Compound, Space group, Case, Theory, Remark, Result
wurtzite GaN, -, Mn at an interstitial site, HSE06, a lower state may be missing; this method missed its lab check on levels, "PL FWHM (300 K, hole capture, initial charge +1) 0.76 eV"
4H-SiC, P63mc, "Mn on C's site, on the 2a site with 4 Si neighbours at a mean 1.89 Å", HSE06, this method missed its lab check on levels, 300 K emission peak width (FWHM) for capture of a CBM electron by the +2 charge state 0.47 eV
MgO, Fm-3m, Ba on Mg's site, HSE06, -, 300 K emission peak width (FWHM) for capture of a CBM electron by the +1 charge state 0.71 eV
rutile MgF2, P42/mnm, interstitial Si, HSE06, a lower state may be missing; this method missed its lab check on levels, "PL FWHM (300 K, hole capture, initial charge +1) 1.04 eV"
cubic perovskite O3SrTi, -, Sb-on-Ti substitution, DD-RSH-CAM, this method missed its lab check on levels, "PL FWHM (300 K, hole capture, initial charge 0) 0.74 eV"
CuAu-I AlAs2Ga, -, "N at an interstitial site, atomically ordered alloy", DD-RSH-CAM, a lower state may be missing; this method missed its lab check on levels, "PL FWHM (300 K, hole capture, initial charge -1) 0.40 eV"
cubic Dy2O3, -, Ta at an interstitial site, HSE06, a lower state may be missing; an unsure finite-size correction; a charge may not be stable; this method missed its lab check on levels, "PL FWHM (300 K, hole capture, initial charge +4) 0.69 eV"
monoclinic HfO2, -, Re-on-Hf substitution, HSE06, -, "PL FWHM (300 K, hole capture, initial charge 0) 0.75 eV"